| crystal | space group | functional | remark | result |
|---|---|---|---|---|
| Sr4V3O10 | I4/mmm | DFT-r2SCAN | not the ground state | density of states within about 0.4 eV of the Fermi energy 0.302 states/eV per atom; spin polarisation in the vicinity of the Fermi level 90.66 %; highest spin magnetic moment among all atomic sites 1.046 μ_B |
| hexagonal Al9Mn2Sr | P6/mmm | DFT-PBEsol | - | density of states within about 0.4 eV of the Fermi energy 0.486 states/eV per atom; spin polarisation in the vicinity of the Fermi level -23.15 %; highest spin magnetic moment among all atomic sites 1.283 μ_B |
| trigonal Sn4TaS6Se4 | P3m1 | r2SCAN+rVV10 | - | density of states within about 0.4 eV of the Fermi energy 0.173 states/eV per atom |
| trigonal W3VS3Se5 | P3m1 | rev-vdW-DF2 | - | density of states within about 0.4 eV of the Fermi energy 0.194 states/eV per atom; spin polarisation in the vicinity of the Fermi level -5.26 %; highest spin magnetic moment among all atomic sites 0.781 μ_B |